According to SCAN, the (001) facet of Sc₃Al₂N₅ (space group Immm, no. 71) (7.6 Å film) (remark: doubtful: it includes the strain energy of another functional's geometry) has a γ_surf of 2.9 J/m².
At the PET-OMAD-S (machine-learned potential) level, the (11-20) facet of CuPt-type InGaAs₂ (10.4 Å film) shows a γ_surf of 0.5 J/m².
At the WC level, the (110) facet of D03 Fe₃Al (8.1 Å film) (remark: doubtful: it includes the strain energy of another functional's geometry) shows a γ_surf of 2.5 J/m².
At the WC level, the (100) facet of θ-Al₂O₃ (space group C2/m, no. 12) (11.5 Å film) (remark: doubtful: it includes the strain energy of another functional's geometry) shows a γ_surf of 1.0 J/m². As measured, Al2O3 (phase not stated) has a mean surface energy of 0.905 J/m² (face).
At the TPSS level, the (101) facet of tetragonal GeO₂ (4.8 Å film) (remark: doubtful: it includes the strain energy of another functional's geometry) shows a γ_surf of 1.3 J/m².
At the SevenNet-l3i5 (machine-learned potential) level, the (100) surface of CaSb2 (space group Cmcm) (4.6 Å film) shows a γ_surf of 0.4 J/m².
According to DFT (PBE), the (001) surface of orthorhombic Ag2SO4 (space group Fddd) (12.3 Å film) has a γ_surf of 0.3 J/m².
At the revPBE level, the (100) facet of IrCo₂ (space group Immm, no. 71) (6.4 Å film) (remark: doubtful: it includes the strain energy of another functional's geometry) shows a γ_surf of 2.6 J/m².
According to SCAN, the (100) surface of Si5C (space group Imm2) (7.1 Å film) (remark: doubtful: it includes the strain energy of another functional's geometry) has a γ_surf of 1.5 J/m².
At the DFT (r2SCAN) level, the (110) facet of fluorite-type Al₂Cu (12.3 Å film) shows a γ_surf of 1.5 J/m².
According to revTPSS, the (100) facet of Ga₄AlSb₅ (space group Imm2, no. 44) (6.5 Å film) (remark: doubtful: it includes the strain energy of another functional's geometry) has a γ_surf of 0.5 J/m².
At the RPBE level, the (11-20) facet of AuYS₂ (space group P3m1, no. 156) (11.0 Å film) (remark: doubtful: it includes the strain energy of another functional's geometry) shows a γ_surf of 0.1 J/m².
According to PET-MAD-S 1.6 (machine-learned potential), the (100) facet of LaIrSi₃ (space group I4mm, no. 107) (4.3 Å film) has a γ_surf of 1.3 J/m².
At the DFT (PBEsol) level, the (100) surface of ZrTiO4 (space group C2/m) (10.3 Å film) (remark: doubtful: it includes the strain energy of another functional's geometry) shows a γ_surf of 1.3 J/m².
At the RPBE level, the (10-10) facet of wurtzite BN (13.3 Å film) (remark: doubtful: it includes the strain energy of another functional's geometry) shows a γ_surf of 2.0 J/m².
At the WC level, the (110) facet of HfZrN₂ (space group P4/mmm, no. 123) (4.6 Å film) (remark: doubtful: it includes the strain energy of another functional's geometry) shows a γ_surf of 1.7 J/m².
At the PET-MAD-S 1.6 (machine-learned potential) level, the (100) facet of CsAgF₃ (space group I4/mcm, no. 140) (12.6 Å film) (remark: doubtful) shows a γ_surf of 0.4 J/m².
According to DFT (r2SCAN), the (11-20) facet of Sn₂Si₃C₄Ge (space group P3m1, no. 156) (5.2 Å film) (remark: doubtful: it includes the strain energy of another functional's geometry) has a γ_surf of 1.3 J/m².
According to DFT (PBE), the (010) facet of ZrTiN₂O (space group Cc, no. 9) (10.8 Å film) has a γ_surf of 1.3 J/m².
At the DFT (PBEsol) level, the (11-20) facet of O3-KCrS₂ (7.2 Å film) shows a γ_surf of 0.6 J/m².
At the MEAM (force field) level, the (11-20) facet of CoCu (space group P-6m2, no. 187) (8.7 Å film) shows a γ_surf of 1.7 J/m².
According to DFT (PBEsol), the (101) facet of LaRu₂P₂ (space group I4/mmm, no. 139) (7.5 Å film) has a γ_surf of 1.7 J/m².
According to DFT (PBEsol), the (010) facet of TaNb₂CN₂ (space group Imm2, no. 44) (4.4 Å film) has a γ_surf of 1.5 J/m².
According to DFT (PBE), the (100) facet of Co₃NiCu₂ (space group C2/m, no. 12) (6.2 Å film) has a γ_surf of 1.8 J/m².
At the DFT (LDA) level, the (11-20) facet of MnCoS₂ (space group R-3m, no. 166) (5.3 Å film) (remark: doubtful: it includes the strain energy of another functional's geometry) shows a γ_surf of 0.8 J/m².
At the DFT (PBE) level, the (100) facet of OsS₂ (space group Pnnm, no. 58) (9.0 Å film) (remark: doubtful: it includes the strain energy of another functional's geometry) shows a γ_surf of 2.1 J/m².
At the DFT (PBEsol) level, the (110) facet of CsCl-type CaCd (16.0 Å film) shows a γ_surf of 0.7 J/m².
At the DFT (r2SCAN) level, the (110) facet of Li₂AgGe (space group Fm-3m, no. 225) (8.7 Å film) (remark: doubtful: it includes the strain energy of another functional's geometry) shows a γ_surf of 0.6 J/m².
According to MACE-MPA-0 (machine-learned potential), the (11-20) surface of hexagonal WO3 (space group P6/mmm) (8.6 Å film) (remark: doubtful: the cells may differ in a second way, such as a distortion that only some of them made, so their differences needn't come from the stated change) has a γ_surf of 1.4 J/m².
According to DFT (PBE), the (110) facet of FeCu₃ (space group P4/mmm, no. 123) (5.4 Å film) has a γ_surf of 1.7 J/m².
According to DFT (LDA), the (010) surface of InGa4As3Sb2 (space group Cm) (6.3 Å film) (remark: doubtful: it includes the strain energy of another functional's geometry) has a γ_surf of 0.7 J/m².
At the DFT (PBE) level, the (11-20) facet of WSiC₂ (space group P3m1, no. 156) (7.7 Å film) (remark: doubtful: it includes the strain energy of another functional's geometry) shows a γ_surf of 2.0 J/m².